Calculated properties

Compound; Case; Theory; Remark; ⁶⁹Ga isotropic hyperfine coupling [MHz]; ⁶⁹Ga anisotropic hyperfine parameter b (A∥ = a + 2b) [MHz]
GaN (gallium mononitride); Ga on the N site, charge 0, spin 1, about C3v symmetry, nucleus: Ga with 3 N at 1.92 to 1.94 Å and 1 Ga at 2.30 Å, 2.3 Å from the atom with the most spin, mean of 3 alike; DFT-HSE06; the isotropic part lacks core polarization; 259; 34.8